DFT results

With LDA, we obtain for TiSn3Te4S4 in P2/m, monoclinic (remark: doubtful: it includes the strain energy of another functional's geometry) an enthalpy of mixing ΔH_mix from the P2/m end members TiSn3S8 and TiSn3Te8 of 26.61 meV/atom.